First-principles data

GGA-PBEsol run on germanium (100)-(2×1) surface with one OH group and one hydrogen atom per dimer and the groups lined up on one side of the row, band of the Ge-O stretch of O bonded to Ge and Hf (mixed with the Hf-O stretch of O bonded to Ge and Hf; the lower in wavenumber of 2 such; one mode per cell) at the reacting site after the step O-H* + Hf(NMe2)4 → O-Hf(NMe2)3* + HNMe2, slab model with a cell area of 1.3 nm² (remark: not checked against measurements; another conformer than in r2SCAN+rVV10; the product may have lower forms) finished: infrared intensity (per cell, field normal to the surface) = 0.2 km/mol
HSE06 on r²SCAN geometries run on amorphous gallium zinc oxide with an atomic Ga:Zn ratio of 5:1, O atom (bonded to 3 Ga; 2.37 Å from the defect) at interstitial H (charge -1; as H on metal; nearest metals Ga at 1.5 Å, Ga at 2.4 Å, Ga at 2.6 Å, Ga at 3.0 Å and Ga at 3.1 Å) (remark: such values missed their lab check; a learned potential made the glass; usually not the lowest form at this charge) finished: quadrupole coupling C_Q of ¹⁷O = 6.33 MHz
rev-vdW-DF2 run on AlHI2 adsorbed on Al-terminated Ni2Al3(10-11) finished: zero-point energy change on adsorption = 0.01 eV, net Bader charge on the adsorbate = -1.14 e, work function change on adsorption (one adsorbate per 1.21 nm²) = 0.49 eV, highest harmonic wavenumber of the adsorbate = 1843 cm-1
r²SCAN with semicore states run on amorphous indium gallium oxide with an atomic In:Ga ratio of 1:5, O atom (bonded to 2 In and 1 Ga at 1.80 to 2.19 Å), defect-free, melt-quenched sample 8 (remark: such values missed their lab check; a learned potential made the glass) finished: quadrupole coupling C_Q of ¹⁷O = 4.20 MHz
TASK run on O-vacancy defect near the interface of an amorphous HfO2 film on amorphous SiO2, at a depth of 5.5 Å in amorphous SiO2 from interface 1 (remark: one site in one model; a metastable level in HSE06; the same calculation in HSE06 missed its lab check) finished: transition level above valence band of amorphous HfO2 (+2/+1) = 1.74 eV, transition level above valence band of amorphous HfO2 (+1/0) = 0.20 eV
r²SCAN run on α-quartz SiO2 (P3221), Ge on Si's site next to interstitial H, net spin 0 μB at charge +1 and 1 μB at charge 0 (remark: it has rearranged away from the named sites; one charge is never the lowest (negative U); one vibration describes it poorly; such values missed their lab check) finished: Huang Rhys factor (charge +1, from the geometry of charge 0) = 80, effective phonon energy (charge +1, along the +1/0 configuration coordinate) = 35 meV, effective phonon energy (charge 0, along the +1/0 configuration coordinate) = 29 meV, emission width at 0 K (hole capture at charge 0) = 0.56 eV
RPBE//rev-vdW-DF2 run on (CH3)3CNH2* dissociation to (CH3)3CNH* + H* on I/Mo(110) with 5.3 I atoms/nm², periodic surface cell of 1.12 square nanometres (remark: the layer rearranges into a higher form than its reference, and a lower one may exist; the reactant is unbound in this method, so this means little) finished: activation barrier from the adsorbed reactant = 1.15 eV
binary-encounter-Bethe (BEB) theory on G0W0 levels//ωB97X-D3(BJ) run on gaseous PH3, name: phosphine (remark: not checked against measurements) finished: total electron-impact ionization cross section at 12 eV = 0.243 Å², total electron-impact ionization cross section at 15 eV = 0.915 Å², total electron-impact ionization cross section at 20 eV = 2.26 Å², total electron-impact ionization cross section at 30 eV = 3.97 Å², total electron-impact ionization cross section at 50 eV = 5.01 Å², total electron-impact ionization cross section at 70 eV = 5.03 Å²
r²SCAN+rVV10 run on one adsorbed O atom on an Au(111) substrate (remark: not checked against measurements) finished: adsorption energy from the free atom (negative if bound) = -3.097 eV
r²SCAN run on Al3Ru2 (I4/mmm), tin atom occupying a ruthenium lattice site (remark: not checked against measurements) finished: solution energy (against bulk Sn and bulk Ru) = 2.77 eV
HSE06 run on ferroelectric orthorhombic hafnium(IV) oxide, pair made of a carbon atom occupying an oxygen lattice site and a titanium atom occupying a hafnium lattice site, charge +1, spin 1/2, on the O site with 3 Hf at a mean 2.10 Å, about C1 symmetry, nucleus: Ti with 6 O at 1.92 to 2.20 Å and 1 C at 1.94 Å, part of the defect, 1.94 Å from the atom with the most spin (remark: transition-metal guests' couplings missed their lab check; this charge is never the stable one; the electron may be partly the host's own; the orbital term is left out, and may be large) finished: axial ⁴⁷Ti hyperfine coupling b (A∥ = a + 2b) = -3.70 MHz
rev-vdW-DF2 run on antiparallel bilayer CdBr2 sliding from AbC AcB to AbC BaC stacking, atomic planes listed from the bottom, A/B/C for anions and a/b/c for cations (remark: not checked against measurements; sensitive to the choice of valence shells) finished: interlayer binding energy = 12.32 meV/Å², sliding barrier = 13.50 meV per unit cell, sliding barrier per area = 0.984 meV/Å², peak interlayer shear stress = 215 MPa
HSE06 run on interstitial H near the interface of SiO2 on Si(110), 1.3 Å into the amorphous SiO2 from interface 1, bonded to 2 Si at charge +1, bonded to 1 Si at charge -1 (remark: one site in one model; its rebonding leaves an atom further out short of a bond) finished: net spin moment (charge state 0) = 1 μB, length of the H atom's shortest bond, to Si (charge state 0) = 1.491 Å, intrinsic atomic orbital (IAO) charge of the H atom (charge state 0) = -0.11 e, largest Hirshfeld spin of one atom, on Si (charge state 0) = 0.50 μB
DD-PBE0 on HSE06 geometries run on diamond cubic elemental silicon (Fd-3m), pair made of a tin substitutional and nickel in an interstitial position, charge +1, spin 1/2, about Cs symmetry, nucleus: Ni with 5 Si at 2.26 to 2.38 Å and 1 Sn at 2.52 Å, part of the defect and with the most spin (remark: not checked against measurements; sensitive to the k-mesh) finished: quadrupole coupling eQVzz/h of ⁶¹Ni = -2.89 MHz
HSE06 on r²SCAN geometries run on non-crystalline In–Ga–Zn oxide with [In]:[Ga]:[Zn] = 1:3:6, Ga atom (bonded to 5 O; 3.46 Å from the defect) at an O vacancy holding one H (charge +1; as H on metal; the missing O was bonded to 4 Zn; nearest metals Zn at 1.8 Å, Zn at 2.1 Å, Zn at 2.7 Å, Zn at 2.8 Å and Ga at 3.5 Å) (remark: such values missed their lab check; a learned potential made the glass) finished: quadrupole coupling C_Q of ⁷¹Ga = 8.7 MHz
PBEsol on HSE06+D3(BJ) geometries run on a-HfO2/1L-WSe2 heterostructure, O vacancy (charge +2; 6.4 Å into the amorphous HfO2 from the interface; nearest its centre are O at 0.2 Å, Hf at 2.0 Å and Hf at 2.2 Å) in a stack (remark: atoms' shifts narrowly missed their lab check; one small model of the interface; includes a wider rearrangement of the stack; an unsure alignment; atoms move off their sites; the defect has rebonded away from its first site) finished: initial-state O 1s binding-energy shift caused by the defect (one atom 2.7 Å from the defect's centre, the higher in value of 2 sorts there) = 0.14 eV, initial-state O 1s binding-energy shift caused by the defect (one atom 2.8 Å from the defect's centre) = 0.16 eV, initial-state O 1s binding-energy shift caused by the defect (one atom 3.0 Å from the defect's centre) = 0.30 eV, initial-state O 1s binding-energy shift caused by the defect (one atom 3.1 Å from the defect's centre, the lower in value of 2 sorts there) = 0.10 eV, initial-state O 1s binding-energy shift caused by the defect (one atom 3.1 Å from the defect's centre, the higher in value of 2 sorts there) = 0.71 eV, initial-state Hf 4f binding-energy shift caused by the defect (one atom 3.1 Å from the defect's centre) = 0.11 eV
r²SCAN molecular dynamics run on AlN(0001), with OH on three in four of the top Al atoms and H2O on the rest, recoil ejection of H from the surface, kick along the outward normal to the H atom, which has 1 H-O bond to the surface and is outermost, 1.00 nm² cell at 0 K, one trajectory after a recoil of 6.205 eV finished: force pulling the H back (at 1.64 fs) = 5.57 eV/Å, force pulling the H back (at 3.81 fs) = 4.99 eV/Å, force pulling the H back (at 8.42 fs) = 0.71 eV/Å, force pulling the H back (at 15.3 fs) = -0.01 eV/Å, force pulling the H back (at 21.46 fs) = 0.03 eV/Å, force pulling the H back (at 28.45 fs) = 0.02 eV/Å
r²SCAN run on diffusion of the interstitial H along the Σ3 (112)[1-10] symmetric tilt grain boundary in rock-salt TiN (remark: not checked against measurements) finished: migration barrier in the easiest direction minus the bulk's = 1.05 eV
DD-r²SCAN run on HfZrO4 (Pc), Si on Hf's site next to a vacancy of O, on the O site with 2 Hf + 1 Zr neighbours at a mean 2.11 Å, net spin 0 μB at charge 0 and 1 μB at charge -1, in a metastable form at charge 0 (remark: such values missed their lab check) finished: vertical emission energy if radiative (electron capture at charge 0) = 0.23 eV, vertical photoionization energy (electron release from charge -1) = 2.42 eV
PBEsol ΔSCF on r²SCAN+rVV10 geometries run on uncovered (111) face of iridium, surface Ir atom (bonded to H and 9 Ir; level with the adsorbate-free surface's top heavy atom; one of 2 alike) beside reacted SiH2(NHtBu)2 (split into C8H20N2Si (on Ir) and 2 × H (on Ir)), 0.63 nm⁻² coverage (remark: its lab check passed, but had no case like this; other products may be lower) finished: core-level Ir 4f7/2 binding energy (from the Fermi level, calibrated to one measured line) = 60.36 eV, core-level Ir 4f7/2 binding-energy shift (relative to the substrate's own line) = -0.45 eV
LAK on r²SCAN geometries run on amorphous form of In2O3, O atom (bonded to 4 In at 2.13 to 2.21 Å), defect-free, melt-quenched sample 7 (remark: such values missed their lab check; a learned potential made the glass) finished: quadrupole coupling C_Q of ¹⁷O = -1.22 MHz
PBEsol on r²SCAN geometries run on AlMo3 (Pm-3n), magnesium atom occupying a molybdenum lattice site (remark: not checked against measurements) finished: solution energy (against bulk Mg and bulk Mo) = 1.90 eV
one-shot HSE06 on r²SCAN+rVV10 orbitals and geometries run on a free-standing (001) film of 6 cation layers cut from polar orthorhombic (Pca21) ZrO2, polar axis c, 1×2 cell, with 2 × (OH⁻ added on the positive face and H⁺ added on the negative face), doped with 1 Mg for Zr and 1 O vacancy per 53 Å² cell, dopants in the outermost cation layer at the polarization's negative face (remark: not checked against measurements; sensitive to the arrangement of H; the k-mesh can miss a band edge) finished: ionisation energy (polarization's positive face) = 7.22 eV, ionisation energy (polarization's negative face) = 7.35 eV, electron affinity (polarization's positive face) = 2.23 eV, electron affinity (polarization's negative face) = 2.36 eV, calculated band gap (counting any surface states) = 5.0 eV
DD-RSH-CAM run on magnesium aluminium oxide spinel, tungsten in an interstitial position finished: distance from the W atom to its nearest neighbour, O (charge +4) = 1.94 Å, distance from the W atom to its nearest neighbour, O (charge +3) = 2.05 Å, distance from the W atom to its nearest neighbour, O (charge +2) = 2.10 Å, distance from the W atom to its nearest neighbour, O (charge 0) = 1.83 Å, distance from the W atom to its nearest neighbour, O (charge -1) = 1.90 Å, distance from the W atom to its nearest neighbour, O (charge -2) = 2.01 Å
detailed balance with unit sticking on rev-vdW-DF2 run on AlH2(CH3O) on aluminum-terminated D0₂₃-structured ZrAl3(110) (remark: this method missed its lab check on binding energies) finished: log10 of the desorption rate constant in s⁻¹ (200 °C) = -8.3, log10 of the desorption rate constant in s⁻¹ (300 °C) = -3.8, log10 of the desorption rate constant in s⁻¹ (400 °C) = -0.7
ωB97X-D3(BJ) run on gaseous Mo(NH2NH)Cp(CO)3 finished: dipole moment = 1.90 D
HSE06 ΔSCF run on GeO2-covered Ge(001), O atom (bonded to 2 Ge at 1.74 to 1.76 Å with an angle of 128°; 4.2 Å from the defect's centre; at the interface) at a Ge dangling bond (backed by three Ge) (charge 0; spin moment 1 μB; 1.4 Å into the Ge from the interface) in a stack (remark: atoms' shifts narrowly missed their lab check; one small model of the interface; the mean of any spin-split line) finished: core-level O 1s binding-energy shift (relative to the same atom without the defect) = 0.00 eV
HISS run on interstitial O defect in the near-interface region of an Al2O3/4H-SiC(0001) stack, 0.4 Å into the amorphous Al2O3 from interface 2, the C face, (000-1), of 4H-SiC against Al2O3, bonded to 3 Si at charge +2, bonded to 2 Al + 1 C at charge -2, Fermi level at the VBM of 4H-SiC, against O2 molecules (remark: one site in one model; includes a wider rearrangement of the stack; the defect moves or rebonds away from this site; not checked against measurements) finished: formation energy (charge -2) = 0.53 eV
r²SCAN run on cubic yttrium sesquioxide, pair made of a calcium atom occupying an yttrium lattice site and hydrogen in an interstitial position, charge 0, C1 symmetry, local vibrational mode: the 2nd highest of 3, a bend or wag of H across its bond to O finished: harmonic wavenumber = 939 cm-1, harmonic wavenumber (D in place of the defect's H) = 688 cm-1, harmonic wavenumber (¹⁸O in place of ¹⁶O at an O 0.98 Å from the defect's H) = 938 cm-1
LDA run on PtSSe-on-SnS2 bilayer, AbC AbC stacked, with the PtSSe layer ordered S-Pt-Se upward, registry given bottom first, anions in caps, strained to a shared lattice constant a (remark: not checked against measurements) finished: valence band maximum relative to the vacuum above = -5.377 eV, conduction band minimum relative to the vacuum above = -4.819 eV
r²SCAN+rVV10 with PBEsol's Born charges and ε∞ run on perovskite BaZrO3 supercell of 8 formula units with 2 O replaced by N and another 1 O removed, most stable configuration found, fully relaxed, Pm symmetry, pseudocubic a ≤ b ≤ c, clamped single-domain values at 0 K (remark: this method missed its lab check; functionals disagree on whether it's polar) finished: lowest principal static permittivity = 38.9, middle principal static permittivity = 39.6, highest principal static permittivity = 40.9
HSE06 run on B1 magnesium monoxide, scandium atom occupying a magnesium lattice site, charge 0, spin 1/2, about D4h symmetry, nucleus: Mg with 6 O at 2.10 to 2.11 Å, 2.98 Å from the atom with the most spin, mean of 4 alike (remark: the isotropic part lacks core polarization) finished: principal ²⁵Mg hyperfine value (smallest in size) = 0.22 MHz, principal ²⁵Mg hyperfine value (middle in size) = 0.94 MHz, principal ²⁵Mg hyperfine value (largest in size) = 0.94 MHz